With r2SCAN, we obtain for an O atom (bonded to 1 Ga and 2 Zn; 1.70 Å from the defect) at interstitial H (charge +1; as a hydroxyl; nearest metals Ga at 2.4 Å, Zn at 2.6 Å, Ga at 2.6 Å, Ga at 3.1 Å and Zn at 3.1 Å) in a-InGaZnO4 (remark: such values missed their lab check; a learned potential made the glass; the sign means little, as η is near 1) a ¹⁷O QCC (C_Q) of 3.33 MHz and a quadrupolar asymmetry parameter ηQ of 0.96.